Calculated properties

At the AMSET (on HSE06's bands) level, Ba2AuBi (Fm-3m) shows an electron mobility in the photodiode of 367.1 cm²/(V s) and a μ_p in the photodiode of 266.5 cm²/(V s).

According to AMSET (on HSE06's bands), MgSb₂Te₄ (R-3m, rhombohedral) has an electron mobility in the photodiode of 288.4 cm²/(V s) and a μ_p in the photodiode of 109.1 cm²/(V s).

At the AMSET (on r2SCAN's bands) level, calcite-type GaBO₃ shows an electron mobility in the photodiode of 51.2 cm²/(V s) and a μ_p in the photodiode of 5.0 cm²/(V s).

At the AMSET (on r2SCAN's bands) level, Sr₂PbO₄ (Pbam, orthorhombic) shows an electron mobility in the photodiode of 63.4 cm²/(V s) and a μ_p in the photodiode of 2.6 cm²/(V s).

At the AMSET (on r2SCAN's bands) level, Ag₂Al₂TeSe₃ (C2, monoclinic) shows an electron mobility in the photodiode of 340.7 cm²/(V s) and a μ_p in the photodiode of 26.6 cm²/(V s).

At the AMSET (on r2SCAN's bands) level, NaInP₂Se₆ (Fdd2, orthorhombic) (wavelength: 213, thickness: 1000, diameter: 30, bias: 2, gap: HSE06, bands: semilocal) shows an electron mobility in the photodiode of 10.7 cm²/(V s) and a μ_p in the photodiode of 1.7 cm²/(V s).

At the AMSET (on r2SCAN's bands) level, AcGaO₃ (Pm-3m, cubic) shows an electron mobility in the photodiode of 127.7 cm²/(V s) and a μ_p in the photodiode of 6.3 cm²/(V s).

At the AMSET (on r2SCAN's bands) level, NaAgO (I4/mmm) shows an electron mobility in the photodiode of 54.8 cm²/(V s) and a μ_p in the photodiode of 2.2 cm²/(V s).